We ran hybrid DFT (HSE06) on tetragonal Ta5WPt2 (No. 115) and found that its density of states within about 0.4 eV of the Fermi level is 0.644 states/eV per atom.
We ran r²SCAN+SOC on tetragonal PdPtNi2Ge2 (No. 99) and found that its density of states within about 0.4 eV of the Fermi level is 0.234 states/eV per atom.
We ran r²SCAN+SOC on La substituting for U in UB2 (P6/mmm) (1 in 12) and found that its density of states within about 0.4 eV of the Fermi level is 0.995 states/eV per atom.
When Co substituting for Ni in HfNbNiSi2 (C2/m) (1 in 6) is calculated with r²SCAN+SOC, the density of states within about 0.4 eV of the Fermi level is 0.510 states/eV per atom.
We ran optB88-vdW on tin replacing indium in trigonal La3RhAg2In3 (No. 157) (1 in 9) and found that its density of states within about 0.4 eV of the Fermi level is 0.866 states/eV per atom.
We ran DFT (r2SCAN) on orthorhombic Ti2Ag3Al3 (No. 47) and found that its density of states within about 0.4 eV of the Fermi level is 0.660 states/eV per atom.
We ran DFT (r2SCAN) on a neutral vacant aluminum site (next to 9 Al and 3 Cu) in trigonal CoCu2Al3 (No. 156) (54-atom cell) and found that its density of states within about 0.4 eV of the Fermi level is 0.409 states/eV per atom, its spin polarisation near the Fermi level is -21.21 %, its net spin moment of the cell is 7.804 μB and its largest spin moment on one atom is 1.047 μB.
When monoclinic NaBaTa2O6 (No. 12) is calculated with hybrid DFT (HSE06), the density of states within about 0.4 eV of the Fermi level is 0.151 states/eV per atom.
When silicon replacing aluminum (next to 6 Al, 3 Co, 2 Ni and 3 Ru) in trigonal RuCoNiAl3 (No. 156) (1 in 18) is calculated with DFT (r2SCAN), the density of states within about 0.4 eV of the Fermi level is 0.451 states/eV per atom.
When cadmium replacing indium in cubic Rh7In (No. 225) (1 in 4) is calculated with DFT (LDA), the density of states within about 0.4 eV of the Fermi level is 1.139 states/eV per atom.
We ran DFT (PBEsol) on Zr2RhPt3Si4 (P-4m2) and found that its density of states within about 0.4 eV of the Fermi level is 0.274 states/eV per atom.
We ran HSE03 on monoclinic Sr3LiIn2 (No. 10) and found that its density of states within about 0.4 eV of the Fermi level is 0.658 states/eV per atom.